gas-phase reaction [AlCl2(NEtMe)]2 → 2 AlCl2(NEtMe) by ωB97M-V//PBE0-D3(BJ) (remark: not checked against measurements) -> ΔH_diss(298 K) 282.8 kJ mol⁻¹, G(products) − G(reactants) at 298 K and 1 bar 211 kJ mol⁻¹, G(products) − G(reactants) at 500 K and 1 bar 163 kJ mol⁻¹, G(products) − G(reactants) at 700 K and 1 bar 117 kJ mol⁻¹
gas-phase reaction [Sn(OH)2]2 → 2 Sn(OH)2 by r2SCAN-D4//PBE0-D3(BJ) (remark: not checked against measurements) -> ΔH_diss(298 K) 156.0 kJ mol⁻¹